At the DFT-r2SCAN level, NiAgPd2In2 intermetallic (space group P3m1, trigonal) (-2% (11-20) biaxial strain) shows an electronic density of states near the Fermi level (within about 0.2 eV) of 0.410 states/eV per atom, an energy relative to the unstrained structure of 9.445 meV/atom and an average in-plane stress (σ_xx + σ_yy)/2 (tensile > 0) of -4.918 GPa. According to DFT-r2SCAN, Rh4Zn3Bi intermetallic (space group I4/mmm, tetragonal) has an electronic density of states near the Fermi level (within about 0.2 eV) of 0.233 states/eV per atom.